First-principles data

We ran DFT-r2SCAN on Al2Sr2Si2P5N (space group P1) and found that its average nearest-neighbor distance around P (CN = 2) is 2.284 Å.

We ran DFT-r2SCAN on ordered CsRbAuAs0.5P0.5 (space group Pm) and found that its average nearest-neighbor distance around P (CN = 2) is 2.389 Å and its average nearest-neighbor distance around As (CN = 2) is 2.513 Å.